Crystal	Symmetry	Case	Method	Remark	Highest optical phonon frequency at Γ [cm-1]
In3ScZn2O8	R-3m	-	MACE-MPA-0 (machine-learned potential)	without LO-TO splitting	567
GeSbS3	R-3	at the lattice parameters of GeSbSe3	rVV10	without LO-TO splitting	344